Calculations on hexagonal FrSnAs (10-10) (space group P63mc) (slab thickness = 11.0 Å) with PET-MAD-S 1.6+D3(BJ) (machine-learned potential) yield a surface energy per unit area of 0.54 J/m2.
Calculations on tetragonal Nb4Mo3Cr (110) (space group P4/mmm) (slab thickness = 9.0 Å) with SOGGA (remark: doubtful: it includes the strain energy of another functional's geometry) yield a surface energy per unit area of 2.91 J/m2.
Calculations on tetragonal ordered CdS0.2Se0.8 (100) (space group I-4) (slab thickness = 19.1 Å) with PET-OMAD-S (machine-learned potential) yield a surface energy per unit area of 0.62 J/m2.
Calculations on orthorhombic CsRbTlSb (100) (space group Imm2) (slab thickness = 4.6 Å) with MS-B86bl (remark: doubtful: it includes the strain energy of another functional's geometry) yield a surface energy per unit area of 0.14 J/m2.
With r2SCAN+SOC, we obtain for rhombohedral Sc3HfPd4 (11-20) (space group R-3m) (slab thickness = 11.6 Å) (remark: doubtful: it includes the strain energy of another functional's geometry) a surface energy per unit area of 1.35 J/m2.
With rev-vdW-DF2, we obtain for tetragonal Au2Zn2In (100) (space group P4/mbm) (slab thickness = 7.8 Å) (remark: doubtful: it includes the strain energy of another functional's geometry) a surface energy per unit area of 0.86 J/m2.
Calculations on orthorhombic WCrB (100) (space group Immm) (slab thickness = 9.1 Å) with HSE (remark: doubtful: it includes the strain energy of another functional's geometry) yield a surface energy per unit area of 4.36 J/m2.
With r2SCAN+D3(BJ), we obtain for monoclinic Sc5SiS5 (100) (space group C2/m) (slab thickness = 11.0 Å) a surface energy per unit area of 1.79 J/m2.
Calculations on tetragonal Fe4Pt5 (110) (space group I4/mmm) (slab thickness = 11.4 Å) with GGA-PBEsol yield a surface energy per unit area of 2.60 J/m2.
Calculations on the (100) surface of Ag3CuIn (space group Pnma) (13.9 Å film) with LDA (remark: doubtful: it includes the strain energy of another functional's geometry) yield a surface energy per unit area of 1.34 J/m2.
With HSE, we obtain for hexagonal Y2CS (11-20) (space group P63/mmc) (slab thickness = 5.5 Å) a surface energy per unit area of 1.72 J/m2.
Calculations on tetragonal La3Zn2Al (110) (space group P4/mmm) (slab thickness = 7.8 Å) with r²SCAN yield a surface energy per unit area of 0.85 J/m2.
Calculations on rhombohedral InBiTe2 (11-20) (space group R-3m) (slab thickness = 4.5 Å) with r²SCAN yield a surface energy per unit area of 0.24 J/m2.
Calculations on orthorhombic CdHg2SeTe2 (100) (space group Imm2) (slab thickness = 9.0 Å) with MACE-MPA-0 (machine-learned potential) yield a surface energy per unit area of 0.12 J/m2.
With HSE, we obtain for orthorhombic Ir3Co (100) (space group Imm2) (slab thickness = 8.1 Å) (remark: doubtful: it includes the strain energy of another functional's geometry) a surface energy per unit area of 3.01 J/m2.
Calculations on orthorhombic OsGa2 (001) (space group Fddd) (slab thickness = 8.7 Å) with HSE (remark: doubtful: it includes the strain energy of another functional's geometry) yield a surface energy per unit area of 2.10 J/m2.
Calculations on the (100) surface of Sc4SiSe3 (space group I4/mmm) (5.4 Å film) with GGA-PBEsol yield a surface energy per unit area of 0.66 J/m2.
Calculations on the (11-20) surface of SrMg2As2 (space group P-3m1) (13.2 Å film) with r²SCAN yield a surface energy per unit area of 0.87 J/m2.
Calculations on the (11-20) surface of SrIrZnSn (space group R3m) (8.8 Å film) with r2SCAN+SOC yield a surface energy per unit area of 0.97 J/m2.
With HSE, we obtain for monoclinic MgZr2 (10-11) (space group C2/m) (slab thickness = 8.2 Å) (remark: doubtful: it includes the strain energy of another functional's geometry) a surface energy per unit area of 1.56 J/m2.
Calculations on rhombohedral Sc4PtCu2Ga (10-10) (space group R-3m) (slab thickness = 6.6 Å) with vdW-DF3-opt2 (remark: doubtful: it includes the strain energy of another functional's geometry) yield a surface energy per unit area of 1.63 J/m2.
Calculations on orthorhombic Rb2TlBr3 (010) (space group Immm) (slab thickness = 10.1 Å) with r²SCAN yield a surface energy per unit area of 0.11 J/m2.
Calculations on tetragonal SrZnIn2Sn (100) (space group I4mm) (slab thickness = 9.5 Å) with PET-OMat-S (machine-learned potential) yield a surface energy per unit area of 0.44 J/m2.
With r2SCAN+D3(BJ)-ATM+SOC, we obtain for trigonal ScTlGeBr6 (11-20) (space group P312) (slab thickness = 14.0 Å) (remark: doubtful: it includes the strain energy of another functional's geometry) a surface energy per unit area of 0.20 J/m2.